Simulation summary

According to r2SCAN meta-GGA, AlHf₄Zn (C2/m, no. 12) has a resistivity × MFP, worst axis of 32.8 ×10⁻¹⁶ Ω m².
According to r2SCAN meta-GGA, Zr3NbPd2 (P4/mmm) has a resistivity × MFP, worst axis of 17.2 ×10⁻¹⁶ Ω m² and a current spin polarisation P of -6 %.